Computed values

Task: estimate the rVV10 result for AuAs (No. 129) (remark: doubtful).
Answer: average DOS within approximately ±0.2 eV of the Fermi level 0.290 states/eV per atom and average electron speed at the Fermi level 6.486 10⁵ m/s

Task: estimate the LDA result for BaAgCu (No. 187).
Answer: average DOS within approximately ±0.2 eV of the Fermi level 0.455 states/eV per atom and average electron speed at the Fermi level 5.166 10⁵ m/s